Simulation summary

Task: estimate the rev-vdW-DF2 result for the reaction IrH(CO)3* + H* → Ir(CO)3* + H2* on Ir(111) (remark: a lower path, on which other bonds change too, may exist).
Answer: transition-state Ir–H bond length for the bond being broken 2.85 angstrom, d_TS(H–H) of the forming bond 0.77 angstrom, ν‡ (magnitude of the imaginary frequency, fixed slab) 360 cm-1, transition-state net Bader charge of the adsorbate -0.01 e and zero-point vibrational energy correction to the forward reaction barrier -0.06 eV